DFT results

Task: estimate the DFT-r2SCAN result for PdCu2Te6 [P-31m] (+1.5% biaxial strain in the (0001) plane).
Answer: unit-cell edge length a 7.083 Å, c 5.062 Å, crystal density 7.544 g/cm3, mean distance to the closest neighbouring atom 2.719 Å, minimum first-shell coordination distance d_min of Cu 2.727 Å and longest center-to-vertex distance in the Cu coordination polyhedron 2.727 Å